Computed values

Q: What does HSE06 on r²SCAN geometries give for an O atom (neighbours Zn at 1.94 Å (which has 4 O), Zn at 1.97 Å (4 O), Zn at 1.98 Å (4 O), Zn at 2.05 Å (3 O); 2.85 Å from the defect) at an O vacancy (charge 0; the missing O was bonded to 4 Zn; nearest metals Zn at 1.3 Å, Zn at 1.7 Å, Zn at 1.8 Å, Zn at 2.9 Å and Zn at 3.5 Å) in amorphous GaZnO_x (Ga/Zn = 1/5) (remark: such values missed their lab check; a learned potential made the glass)?
A: The NQCC C_Q for ¹⁷O is 2.14 MHz and the quadrupolar asymmetry parameter ηQ is 0.50.

Q: What does HSE06 on r²SCAN geometries give for an O atom (bonded to 3 In and 1 Ga at 1.86 to 2.44 Å) in amorphous indium gallium zinc oxide with an atomic ratio of In:Ga:Zn = 4:1:1 (no defects, quench #7) (remark: such values missed their lab check; a learned potential made the glass)?
A: The NQCC C_Q for ¹⁷O is -2.73 MHz.

Task: estimate the HSE06 on r²SCAN geometries result for an O atom (bonded to 2 In and 2 Zn at 1.98 to 2.18 Å) in amorphous indium gallium zinc oxide with an atomic ratio of In:Ga:Zn = 3:1:1 (no defects, quench #8) (remark: such values missed their lab check; a learned potential made the glass).
Answer: NQCC C_Q for ¹⁷O 1.99 MHz

Task: estimate the LAK on r²SCAN geometries result for an O atom (bonded to 2 In and 2 Zn; 2.78 Å from the defect) at an O vacancy holding two H (charge 0; as two H on metals; the missing O was bonded to 4 In; nearest metals In at 2.2 Å, In at 2.3 Å, In at 2.4 Å, In at 2.8 Å and Zn at 3.0 Å) in amorphous In-Ga-Zn oxide (In:Ga:Zn = 2:1:3) (remark: such values missed their lab check; a learned potential made the glass).
Answer: NQCC C_Q for ¹⁷O -2.55 MHz

Q: What does r2SCAN meta-GGA give for an O atom (bonded to 2 In and 1 Zn at 1.87 to 2.08 Å) in amorphous In-Ga-Zn oxide (In:Ga:Zn = 2:1:2) (defect-free, quenched sample 6) (remark: such values missed their lab check; a learned potential made the glass)?
A: The NQCC C_Q for ¹⁷O is 4.47 MHz and the quadrupolar asymmetry parameter ηQ is 0.77.

Q: What does HSE06 on r²SCAN geometries give for an O atom (bonded to 1 In and 2 Zn; 2.73 Å from the defect) at interstitial H (charge -1; as a hydroxyl; nearest metals Zn at 2.5 Å, Zn at 2.6 Å, Ga at 2.7 Å, In at 2.7 Å and In at 2.8 Å) in amorphous indium gallium zinc oxide with an atomic ratio of In:Ga:Zn = 5:1:6 (remark: such values missed their lab check; a learned potential made the glass; it may ionize in a larger cell; metals trap two of the electrons, and in HSE06 such forms are almost never as stable as charge +1; includes a lasting rearrangement of the glass)?
A: The NQCC C_Q for ¹⁷O is 4.64 MHz.

Q: What does HSE06 on r²SCAN geometries give for an O atom (bonded to 1 In, 1 Ga and 2 Zn; 3.31 Å from the defect) at an O vacancy holding two H (charge +2; as one H on metal and a hydroxyl; the missing O was bonded to 1 In and 2 Zn; nearest metals Zn at 1.9 Å, Zn at 2.0 Å, In at 2.1 Å, In at 3.3 Å and Ga at 3.4 Å) in amorphous indium gallium zinc oxide with an atomic ratio of In:Ga:Zn = 3:1:2 (remark: such values missed their lab check; a learned potential made the glass)?
A: The NQCC C_Q for ¹⁷O is 1.75 MHz.

Task: estimate the r2SCAN meta-GGA result for an O atom (bonded to 1 In and 3 Zn at 1.90 to 2.21 Å) in amorphous indium gallium zinc oxide with an atomic ratio of In:Ga:Zn = 1:3:6 (no defects, quench #8) (remark: such values missed their lab check; a learned potential made the glass).
Answer: NQCC C_Q for ¹⁷O -2.65 MHz and quadrupolar asymmetry parameter ηQ 0.78

Task: estimate the HSE06 on r²SCAN geometries result for an O atom (bonded to 1 In and 2 Zn; 3.80 Å from the defect) at interstitial H (charge +1; as a hydroxyl; nearest metals Zn at 2.3 Å, Zn at 2.5 Å, Zn at 2.5 Å, In at 2.6 Å and Zn at 2.7 Å) in amorphous InZnO_x (In/Zn = 1/2) (remark: such values missed their lab check; a learned potential made the glass).
Answer: NQCC C_Q for ¹⁷O 4.48 MHz

Task: estimate the HSE06 on r²SCAN geometries result for an O atom (bonded to 1 In and 2 Zn; 3.27 Å from the defect) at an O vacancy holding one H (charge +1; as H on metal; the missing O was bonded to 1 In and 2 Zn; nearest metals Zn at 1.8 Å, Zn at 1.9 Å, In at 2.4 Å, In at 3.4 Å and Zn at 3.5 Å) in amorphous InZnO_x (In/Zn = 1/1) (remark: such values missed their lab check; a learned potential made the glass).
Answer: NQCC C_Q for ¹⁷O 4.61 MHz

Q: What does LAK on r²SCAN geometries give for an O atom (bonded to 2 In, 1 Ga and 1 Zn; 3.54 Å from the defect) at an O vacancy holding two H (charge +2; as one H on metal and a hydroxyl; the missing O was bonded to 2 In and 2 Ga; nearest metals Ga at 1.7 Å, In at 2.3 Å, In at 2.4 Å, Ga at 2.6 Å and In at 3.5 Å) in amorphous indium gallium zinc oxide with an atomic ratio of In:Ga:Zn = 3:2:1 (remark: such values missed their lab check; a learned potential made the glass)?
A: The NQCC C_Q for ¹⁷O is 2.75 MHz.

Task: estimate the HSE06 on r²SCAN geometries result for an O atom (bonded to 1 Ga and 2 Zn at 1.80 to 1.93 Å) in amorphous GaZnO_x (Ga/Zn = 2/1) (no defects, quench #3) (remark: such values missed their lab check; a learned potential made the glass).
Answer: NQCC C_Q for ¹⁷O 5.71 MHz